First-principles data

tetragonal RbBa₂Mn₂F₁₁ in I4/mmm | r2SCAN+U | volume 16.9 Å³/atom
monoclinic Tl₃Ce₂MnSe₆ in C2/m | r2SCAN+rVV10 | volume 28.5 Å³/atom
La3RhO7 in Cmcm | r2SCAN | volume 14.4 Å³/atom
Na2LiNpCl8 in P2/m | r2SCAN+rVV10 | volume 26.0 Å³/atom